Simulation summary

HSE06 run on HfO2/SiO2 on (001) Si0.75Ge0.25 coherently strained to silicon, O atom (bonded to 2 Si at 1.67 to 1.69 Å and 1 Hf at 2.49 Å; 0.6 Å into the amorphous SiO2 from the SiO2/HfO2 interface nearest the channel's lower face) in a stack (remark: one small model of the interface; the alloy is an ordered stand-in) finished: intrinsic-atomic-orbital (IAO) charge of O (ground state) = -0.91 e
rev-vdW-DF2 run on alpha-cristobalite SiO2 (101) surface carrying 4.9 × 10¹⁴ single silanols/cm², band of the O-H stretch of OH bonded to Hf (the 2nd highest in wavenumber of 3 such; one mode per cell) at the reacting site before the step Hf-O-H* + SiH3(NiPr2) → Hf-O-SiH3* + HNiPr2 (earlier: HfCl4 binds at O-H and loses Cl as HCl, then H2O replaces the grafted group's Cl with OH, releasing HCl (three times)), A_cell = 1.6 nm² (remark: not checked against measurements) finished: infrared intensity (per cell, field normal to the surface) = 0.9 km/mol
r2SCAN run on oxygen-deficient ferroelectric o-phase Hf0.5Zr0.5O2 (Pca2_1), uncompensated, O-site vacancy fraction 3.12%, coherently strained (111) film, 0% biaxial, disorder represented by one Hf16Zr16O62 quasirandom cell, single ferroelectric domain, 1-axis long, 3-axis parallel to the fluorite-referenced polarization (remark: not checked against measurements) finished: piezoelectric constant d33,f of a clamped film (along its normal) = -2.76 pm/V
HSE06 (relaxed in HSE06) run on a-InGaZnO (In:Ga:Zn = 1:3:2) with one O atom replaced by N, O site, original bond lengths Ga–O 1.85 Å, In–O 2.06 and 2.12 Å, Zn–O 2.47 Å (remark: a learned potential made the glass; not checked against measurements, and a related check on crystals missed; the RPA puts such levels lower in energy; one site in one model) finished: transition level below conduction band (+1/-1) = 1.40 eV
r2SCAN run on Cu (Fm-3m), Rh substituting for Cu at the unstable stacking fault for 1/6[11-2] slip on (111) (remark: not checked against measurements) finished: segregation energy (on the site nearest the fault plane, negative if bound) = -0.003 eV, segregation energy (on the lowest site near the fault, negative if bound) = -0.008 eV, change in the fault energy per 1% of sites (estimated for a dilute random solution) = 0.0 mJ/m²
r2SCAN run on a-InGaZnO4, Ga atom (bonded to 5 O; 3.96 Å from the defect) at an O vacancy (charge +2; the missing O was bonded to 2 In, 1 Ga and 1 Zn; nearest metals Zn at 2.5 Å, In at 2.5 Å, Ga at 2.7 Å, In at 2.8 Å and Zn at 3.1 Å) (remark: such values missed their lab check; a learned potential made the glass) finished: quadrupole coupling C_Q of ⁷¹Ga = -5.2 MHz, field-gradient asymmetry η = 0.75
r2SCAN run on Hf0.5Zr0.5O2 (polar orthorhombic, No. 29) doped with Ta on 6.25% of cation sites and N on 3.12% of anion sites, fully relaxed, one Hf15Zr15Ta2O62N2 special quasirandom structure (SQS), single-domain, x_1 along the long axis and x_3 along P, with P referenced to fluorite (remark: not checked against measurements) finished: piezoelectric constant e33 = -1.31 C/m², piezoelectric constant e31 = -2.10 C/m², piezoelectric constant e32 = -1.71 C/m², piezoelectric constant e15 = -0.38 C/m², piezoelectric constant e24 = 0.70 C/m²
r2SCAN+rVV10 run on clean GaN(10-10) surface, C atom (in C2H5O; bonded to 3 H and C) of reacted EtOH (split into C2H5O (on Ga) and H (on N)), coverage 1.01 × 10¹⁴ cm⁻² (remark: other products may be lower) finished: shortest bond length C-H = 1.09 Å, longest bond length C-H = 1.11 Å, bond length C-C = 1.53 Å, height above the adsorbate-free surface's top heavy atom = 2.5 Å
rev-vdW-DF2 run on the reaction CH3N(CH2)CH3* + O* → CH3N(CH)CH3* + OH* on Ru(0001) (remark: this method missed its lab check) finished: activation barrier from the separately adsorbed reactants = 1.46 eV
HSE06 run on alpha-Al2O3 (R-3c), interstitial Fe, charge +3, spin 1/2, about Ci symmetry, nucleus: Al with 6 O at 1.80 to 1.97 Å and 1 Fe at 2.27 Å, 2.27 Å from the atom with the most spin, mean of 2 alike (remark: the isotropic part lacks core polarization) finished: isotropic ²⁷Al hyperfine coupling a = -3.07 MHz, axial ²⁷Al hyperfine coupling b (A∥ = a + 2b) = 1.41 MHz
PBE0-D3(BJ)//ωB97X-D3(BJ) run on gas-phase dissociative electron attachment e⁻ + Ga(iPr) → Ga + iPr⁻ (remark: not checked against measurements) finished: thermochemical threshold energy at 0 K = 2.54 eV
r2SCAN on HSE06 geometries run on monoclinic HfO2 (P21/c), La on Hf's site next to interstitial H, charge +1, spin 1/2, about C1 symmetry, nucleus: O with 2 Hf at 2.05 to 2.10 Å, 1 O at 2.09 Å and 1 La at 2.34 Å, with the most spin (remark: in a test radical the isotropic part was over 25% off the all-electron value) finished: isotropic ¹⁷O hyperfine coupling a = -78.7 MHz, axial ¹⁷O hyperfine coupling b (A∥ = a + 2b) = -76.1 MHz
optB88-vdW//rev-vdW-DF2 run on atomic N coadsorbed with 16.9 preadsorbed Si atoms per nm² on Mo(110), lateral cell area: 1.12 nm² (remark: the same calculation in rev-vdW-DF2 missed its lab check on clean surfaces) finished: formation energy (against NH3(g) and H2(g)) = -0.15 eV, change in adsorption energy from the clean surface (positive if weaker) = 0.86 eV
LC-ωPBE-D3(BJ)/SMD//B3LYP-D4 run on the aqueous oxidation of the Ge-Si bond of GeH2(SiH3)-SiH3 (a cluster model of SiGe) by HO2⁻, no further explicit waters, etchant at 1 mol/L, multistep oxidation (remark: this method missed its lab check; the change with temperature is unreliable; with so few waters the separated reactants lie too high, so the etchant seems too reactive; ωB97M-V's barriers for Ge and SiGe are far above those from measured etch rates) finished: log10 of the Eyring rate per bond in s⁻¹ (80 °C, 1 mol/L of etchant) = 6.3
ωB97M-V//ωB97X-D3(BJ) run on the gas-phase ion-pair formation e⁻ + AlH3(PH3) → AlH3⁻ + PH3⁺ + e⁻ (remark: not checked against measurements) finished: thermochemical threshold energy at 0 K = 10.11 eV
harmonic transition-state theory on RPBE//rev-vdW-DF2 run on *SiHCl3 → *SiCl3 + *H on the Co/Si-terminated CoSi(100) facet (remark: it probably has a faster way to split; an earlier saddle may be higher; further bonds break past the saddle) finished: log10 of the backward rate constant in s⁻¹ (300 °C, per site at unit coverages) = 6.8, log10 of the reaction probability per collision from the gas (300 °C) = -4.3